According to r2SCAN meta-GGA, SrPt3As (I4mm) has a R(450 nm) of 51 %, a R(550 nm) of 46 %, a R(633 nm) of 53 % and a R(650 nm) of 53 %. At the r2SCAN meta-GGA level, AuBa2O3 (#63) shows a computed direct band gap deformation potential ∂E_g,dir/∂ln V of -0.41 eV and a bulk modulus under hydrostatic loading of 73.0 GPa. At the r2SCAN meta-GGA level, Yb2MnH6 (Fm-3m) shows a formation enthalpy of -0.58 eV atom⁻¹. At the r2SCAN meta-GGA level, AlZr2Sc3 (#65) shows a perceptual lightness L* of 80, an a* value of 2, a b* (CIELAB color) of 4 and a C* of 5. According to r2SCAN meta-GGA, InOF (P41212) has an average QTAIM charge of In of 2.05 e, an average QTAIM charge of O of -1.26 e and an average QTAIM charge of F of -0.79 e. At the r2SCAN meta-GGA level, Co9MnTi2 (#160) shows a ⟨V_Bader⟩(Ti) of 9.1 Å3, a ⟨V_Bader⟩(Mn) of 10.6 Å3 and a ⟨V_Bader⟩(Co) of 12.4 Å3. At the r2SCAN+rVV10 level, elpasolite GdKCs2Cl6 shows a band center ε_4f − E_VBM of occupied Gd states of -2.51 eV, a Cl 3p orbital occupancy per atom of 5.6 and a band center ε_3p − E_VBM of occupied Cl states of -0.82 eV. At the r2SCAN meta-GGA level, InK3C12O12F18 (#147) shows a K 3p orbital occupancy per atom of 6.0, a band center ε_3p − E_VBM of occupied K states of -11.02 eV, an In 5s orbital occupancy per atom of 0.6, a band center ε_5s − E_VBM of occupied In states of -5.43 eV, an In 5p orbital occupancy per atom of 0.8 and a band center ε_5p − E_VBM of occupied In states of -4.54 eV. According to r2SCAN+rVV10, C28H18Cl6 (#2) has a computed direct gap E_g^dir of 3.75 eV. According to r2SCAN meta-GGA, Ca5Bi (Cmmm) has a principal component of the electric field gradient at the bismuth site of -17.8 ×10²¹ V/m², an asymmetry parameter of the electric field gradient at Bi of 0.27, a magnitude of C_Q(Bi) of 182 MHz and a highest-frequency Bi NQR line of 30.1 MHz. According to r2SCAN meta-GGA, AlNi9Mn2 (#123) has a free-carrier plasma energy without interband screening of 4.91 eV, a minimum unscreened plasma energy over polarizations of 4.78 eV, a lowest-energy plasmon of 11.91 eV, a LSPR quality factor −ε′/ε″ (λ = 633 nm) of 0.04, an α_s (opaque sample) of 37 % and a daylight transmittance of a 10 nm film of 16 %. According to r2SCAN meta-GGA, VTaCuS4 (#74) has a bulk modulus of 98 GPa. At the r2SCAN meta-GGA level, Ni7Mg3B2 (#166) shows a plasma frequency of 3.19 eV, an rms band velocity at the Fermi level of 3.27 ×10⁵ m/s, a ρλ of 18.1 ×10⁻¹⁶ Ω m², a lowest Drude plasma frequency of 2.91 eV, a maximum plasma frequency of 3.68 eV and a resistivity × MFP along the best axis of 14.4 ×10⁻¹⁶ Ω m². According to r2SCAN+rVV10, MnBaSbF (#129) has a conduction-band effective mass parallel to the ab plane of 1.8 mₑ and an electron effective mass along c of 3.0 mₑ. At the r2SCAN meta-GGA level, BaCa2Ga2 (I4/mmm) shows an average QTAIM charge of Ba of 1.12 e, an average QTAIM charge of Ca of 1.19 e and an average QTAIM charge of Ga of -1.76 e. At the r2SCAN meta-GGA level, La15FeGe9 (P63mc) shows a formation enthalpy of -0.73 eV atom⁻¹.